Computed values

r2SCAN+rVV10 shifted to the HSE06 gap predicts that trigonal As1 H1 Hg1 Si1 (P3m1) has a RI (long-wavelength limit) of 2.80, an optical dielectric constant of 7.82, a refractive index n (λ = 589 nm) of 3.26, an optical anisotropy Δn in the long-wavelength limit of 0.414, a refractive-index anisotropy at 589 nm of 0.676 and a direct absorption onset at α = 1 μm⁻¹ of 2.40 eV.
r2SCAN+rVV10 shifted to the HSE06 gap gives triclinic Br8 Na1 Pb2 Pu1 (P$\bar{1}$) a RI (long-wavelength limit) of 1.89, an optical dielectric constant of 3.56, a refractive index n (λ = 589 nm) of 1.93, an optical anisotropy Δn in the long-wavelength limit of 0.024, a refractive-index anisotropy at 589 nm of 0.025 and a V-number of 30.
r2SCAN+U shifted to the HSE06 gap predicts that rhombohedral Cl6 Li1 Na2 U1 (R3) has a RI (long-wavelength limit) of 1.70, an optical dielectric constant of 2.88, a refractive index n (λ = 589 nm) of 1.73, an optical anisotropy Δn in the long-wavelength limit of 0.004, a refractive-index anisotropy at 589 nm of 0.004 and a V-number of 24.
r2SCAN+U shifted to the HSE06 gap gives rhombohedral Ni1 O3 Pb1 (R3c) a RI (long-wavelength limit) of 2.52, an optical dielectric constant of 6.33, a refractive index n (λ = 589 nm) of 2.82, an optical anisotropy Δn in the long-wavelength limit of 0.149, a refractive-index anisotropy at 589 nm of 0.241 and a direct absorption onset at α = 1 μm⁻¹ of 1.34 eV.
r2SCAN shifted to the HSE06 gap predicts that wurtzite-derived Mg$_2$PN$_3$ has a RI (long-wavelength limit) of 1.96, an optical dielectric constant of 3.83, a refractive index n (λ = 589 nm) of 1.99, an optical anisotropy Δn in the long-wavelength limit of 0.014, a refractive-index anisotropy at 589 nm of 0.016 and a V-number of 44.
r2SCAN+U+rVV10 shifted to the HSE06 gap gives trigonal Cl6 Cs2 Cu1 V1 (P$\bar{3}$m1) a RI (long-wavelength limit) of 1.88, an optical dielectric constant of 3.53, a refractive index n (λ = 589 nm) of 1.74, an optical anisotropy Δn in the long-wavelength limit of 0.155, a refractive-index anisotropy at 589 nm of 0.563 and a direct absorption onset at α = 1 μm⁻¹ of 1.79 eV.
r2SCAN shifted to the HSE06 gap predicts that monoclinic Cu1 F6 K1 Na2 (P2$_1$/c) has a RI (long-wavelength limit) of 1.49, an optical dielectric constant of 2.23, a refractive index n (λ = 589 nm) of 1.52, an optical anisotropy Δn in the long-wavelength limit of 0.007, a refractive-index anisotropy at 589 nm of 0.011 and a V-number of 22.
r2SCAN shifted to the HSE06 gap gives LiBi3O4Br2 (Amm2) a RI (long-wavelength limit) of 2.25, an optical dielectric constant of 5.05, a refractive index n (λ = 589 nm) of 2.34, an optical anisotropy Δn in the long-wavelength limit of 0.120, a refractive-index anisotropy at 589 nm of 0.137 and a V-number of 19.
r2SCAN shifted to the HSE06 gap gives KCrSeS (R3m) a RI (long-wavelength limit) of 2.55, an optical dielectric constant of 6.51, a refractive index n (λ = 589 nm) of 2.88, an optical anisotropy Δn in the long-wavelength limit of 0.274, a refractive-index anisotropy at 589 nm of 0.437 and a direct absorption onset at α = 1 μm⁻¹ of 2.50 eV.
r2SCAN shifted to the HSE06 gap gives monoclinic Bi10 O24 Se3 (C2) a RI (long-wavelength limit) of 2.15, an optical dielectric constant of 4.64, a refractive index n (λ = 589 nm) of 2.22, an optical anisotropy Δn in the long-wavelength limit of 0.064, a refractive-index anisotropy at 589 nm of 0.074 and a V-number of 24.
r2SCAN shifted to the HSE06 gap + spin-orbit coupling gives rhombohedral Bi2 O12 S3 (R$\bar{3}$) a RI (long-wavelength limit) of 1.73, an optical dielectric constant of 2.98, a refractive index n (λ = 589 nm) of 1.76, an optical anisotropy Δn in the long-wavelength limit of 0.017, a refractive-index anisotropy at 589 nm of 0.019 and a V-number of 28.
r2SCAN+rVV10 shifted to the HSE06 gap gives monoclinic ordered Rb$_2$Ge$_{0.5}$Si$_{0.5}$Se$_3$ (Cm) a RI (long-wavelength limit) of 2.05, an optical dielectric constant of 4.20, a refractive index n (λ = 589 nm) of 2.15, an optical anisotropy Δn in the long-wavelength limit of 0.120, a refractive-index anisotropy at 589 nm of 0.142 and a direct absorption onset at α = 1 μm⁻¹ of 2.96 eV.
r2SCAN+U shifted to the HSE06 gap gives triclinic F6 Mn1 Yb1 (P$\bar{1}$) a RI (long-wavelength limit) of 1.55, an optical dielectric constant of 2.39, a refractive index n (λ = 589 nm) of 1.59, an optical anisotropy Δn in the long-wavelength limit of 0.140, a refractive-index anisotropy at 589 nm of 0.212 and a V-number of 14.
r2SCAN shifted to the HSE06 gap predicts that orthorhombic K1 Pd1 Pu1 S3 (Cmcm) has a RI (long-wavelength limit) of 3.03, an optical dielectric constant of 9.16, a refractive index n (λ = 589 nm) of 2.64, an optical anisotropy Δn in the long-wavelength limit of 1.074, a refractive-index anisotropy at 589 nm of 0.388 and a direct absorption onset at α = 1 μm⁻¹ of 1.42 eV.
r2SCAN+U+rVV10 shifted to the HSE06 gap predicts that Fe(OH)Cl (P21/c) has a RI (long-wavelength limit) of 1.80, an optical dielectric constant of 3.24, a refractive index n (λ = 589 nm) of 1.83, an optical anisotropy Δn in the long-wavelength limit of 0.037, a refractive-index anisotropy at 589 nm of 0.037 and a V-number of 39.
r2SCAN+rVV10 shifted to the HSE06 gap gives triclinic Al1 As2 K3 (P$\bar{1}$) a RI (long-wavelength limit) of 2.44, an optical dielectric constant of 5.96, a refractive index n (λ = 589 nm) of 2.79, an optical anisotropy Δn in the long-wavelength limit of 0.216, a refractive-index anisotropy at 589 nm of 0.409 and a direct absorption onset at α = 1 μm⁻¹ of 1.44 eV.
r2SCAN shifted to the HSE06 gap predicts that orthorhombic O2 Ti1 (Pnma) has a RI (long-wavelength limit) of 2.36, an optical dielectric constant of 5.56, a refractive index n (λ = 589 nm) of 2.46, an optical anisotropy Δn in the long-wavelength limit of 0.228, a refractive-index anisotropy at 589 nm of 0.249 and a V-number of 18. Experiment gives O2 Ti1 (anatase, I41/amd) a refractive index of 2.55 (visible). Experiment gives O2 Ti1 (rutile, P42/mnm) an electronic permittivity of 7.33 (low temperature) and a size of the birefringence of 0.287 (mean value).
r2SCAN+rVV10 shifted to the HSE06 gap predicts that CePdBi (F-43m) has a RI (long-wavelength limit) of 3.99, an optical dielectric constant of 15.9, a refractive index n (λ = 589 nm) of 5.39, a direct absorption onset at α = 1 μm⁻¹ of 1.11 eV, a calculated E$_{onset}$ − E$_g$ of 0.59 eV and a direct absorption onset at α = 10 μm⁻¹ of 1.61 eV.
r2SCAN+rVV10 shifted to the HSE06 gap gives Cs2LiScAt6 (Fm-3m) a RI (long-wavelength limit) of 2.15, an optical dielectric constant of 4.61, a refractive index n (λ = 589 nm) of 2.30, a V-number of 8.1, a direct absorption onset at α = 1 μm⁻¹ of 2.92 eV and a calculated E$_{onset}$ − E$_g$ of 0.13 eV.
r2SCAN shifted to the HSE06 gap predicts that triclinic F6 H1 Rb1 Ru1 (P1) has a RI (long-wavelength limit) of 1.53, an optical dielectric constant of 2.35, a refractive index n (λ = 589 nm) of 1.55, an optical anisotropy Δn in the long-wavelength limit of 0.110, a refractive-index anisotropy at 589 nm of 0.119 and a direct absorption onset at α = 1 μm⁻¹ of 4.01 eV.
r2SCAN+rVV10 shifted to the HSE06 gap predicts that triclinic C$_9$H$_{18}$N$_4$O$_6$ (P1) has a RI (long-wavelength limit) of 1.59, an optical dielectric constant of 2.54, a refractive index n (λ = 589 nm) of 1.61, an optical anisotropy Δn in the long-wavelength limit of 0.152, a refractive-index anisotropy at 589 nm of 0.160 and a V-number of 57.
r2SCAN+rVV10 shifted to the HSE06 gap gives orthorhombic C$_6$H$_4$Ag$_2$N$_8$ (Pna2$_1$) a RI (long-wavelength limit) of 1.96, an optical dielectric constant of 3.86, a refractive index n (λ = 589 nm) of 2.03, an optical anisotropy Δn in the long-wavelength limit of 0.435, a refractive-index anisotropy at 589 nm of 0.485 and a V-number of 18.
r2SCAN+rVV10 shifted to the HSE06 gap gives monoclinic Ba2 Cd2 Sb4 Th1 (C2/m) a RI (long-wavelength limit) of 3.84, an optical dielectric constant of 14.7, a refractive index n (λ = 589 nm) of 4.32, an optical anisotropy Δn in the long-wavelength limit of 0.199, a refractive-index anisotropy at 589 nm of 0.984 and a direct absorption onset at α = 1 μm⁻¹ of 0.58 eV.
r2SCAN shifted to the HSE06 gap predicts that monoclinic F9 O6 Y7 (C2) has a RI (long-wavelength limit) of 1.73, an optical dielectric constant of 3.00, a refractive index n (λ = 589 nm) of 1.75, an optical anisotropy Δn in the long-wavelength limit of 0.039, a refractive-index anisotropy at 589 nm of 0.042 and a V-number of 61.